When a (0001) slab of FrK2As (space group P6_3cm) is calculated with r2SCAN, the surface energy is 0.13 J/m².

When the (010) surface of Na2Se2O7 (space group Fdd2) is calculated with r2SCAN, the surface energy is 0.33 J/m².

When a (11-1) slab of CoPd5Si2 (space group P2_1/m) is calculated with r2SCAN, the surface energy is 1.60 J/m².

We ran r2SCAN on a (401) slab of LaYO3 (space group Cm) and found that its surface energy is 1.03 J/m².

When a (015) slab of MnCo2B (space group Amm2) is calculated with r2SCAN, the surface energy is 2.12 J/m².

When a (112) slab of MnGaN2 (space group I-42d) is calculated with r2SCAN, the surface energy is 1.36 J/m².

We ran r²SCAN+rVV10 on a (010) slab of LiZn2ScS4 (space group Pmn2_1) and found that its surface energy is 0.59 J/m².

We ran r2SCAN on a (111) slab of Gd3Y13O23 (space group P1) and found that its surface energy is 1.00 J/m².